Formula & Symmetry & Method & Volume per atom [Å³/atom] \\
\hline
BAlNSb & Pmm2 & PET-MAD-S 1.6 (machine-learned potential) & 14.7 \\